Calculated properties

CaAuLi [Imm2, no. 44]
functional: rVV10
density of states within about 0.2 eV of the Fermi energy: 0.478 states/eV per atom

Cs2KWF6 [Fm-3m]
functional: r2SCAN+D3(BJ)+SOC
enthalpy of formation: -2.64 eV per atom

Cu₂MnSiS₃Te [Cm, no. 8]
functional: hybrid DFT (HSE06)
remark: not the ground state
enthalpy of formation: -0.63 eV per atom

SnPbAuI7 [P1]
functional: DFT (r2SCAN)
average distance between Sn and its 8 nearest neighbours: 3.441 angstrom

Au₄Se₄BrCl₃ [P1, no. 1]
functional: r2SCAN+D3(BJ)
crystal density: 6.700 g/cc
mean distance to the closest neighbouring atom: 2.367 angstrom
a-axis lattice constant: 6.029 angstrom
lattice parameter b: 7.249 angstrom
c-axis length: 7.779 angstrom
average distance from Cl to the nearest atom: 2.314 angstrom

HfPtPd2 [P4/mmm]
functional: HSE12s
V/N: 15.8 Å³/atom

TiSn2Se6 [C2/m], -1% biaxial strain in the (001) plane
functional: rVV10
minimum optical phonon frequency ω_min at the Γ point (imaginary modes negative): -76.98 cm^-1

Zr₄GaSnC₂ [P-6m2, no. 187]
functional: AM05
density of states within about 0.2 eV of the Fermi energy: 0.294 states/eV per atom

CdZn₅S₄Se₂ [P3m1, no. 156]
functional: WC
V/N: 21.1 Å³/atom

TiZrW₂N₄ [Amm2, no. 38]
functional: hybrid DFT (HSE06)
V/N: 10.3 Å³/atom

Hf₃C₂N [P-3m1, no. 164]
functional: hybrid DFT (HSE06)
remark: without LO-TO splitting
maximum zone-center phonon frequency (no LO-TO splitting): 674 cm^-1

W₂IrRh [P4/mmm, no. 123]
functional: BEEF-vdW
density of states within about 0.2 eV of the Fermi energy: 0.499 states/eV per atom
Fermi-surface average of v_F: 6.573 10⁵ m/s
ħω_p (directional average): 6.720 eV
in-plane Drude plasma frequency: 7.150 eV
intraband plasma frequency ω_p (E ∥ c): 5.765 eV
directionally averaged resistivity–mean free path product: 8.432 10⁻¹⁶ Ω m²

Pb₂Ge₃C [Cm, no. 8]
functional: DFT (r2SCAN)
minimum optical phonon frequency ω_min at the Γ point (imaginary modes negative): 43.84 cm^-1

CSi2 [C2/m]
functional: DFT (r2SCAN)
V/N: 13.3 Å³/atom

ZrSn3Se8 [R-3m]
functional: HSE06+D3(BJ)
V/N: 25.0 Å³/atom

D022 TaNi₃ [I4/mmm, no. 139], -1.2% (100) biaxial strain
functional: r2SCAN+SOC
density of states within about 0.2 eV of the Fermi energy: 0.370 states/eV per atom
Fermi-surface average of v_F: 4.460 10⁵ m/s
strain-induced change in total energy: 3.371 meV atom⁻¹
mean in-plane stress σ_∥ (positive = tensile): -3.789 GPa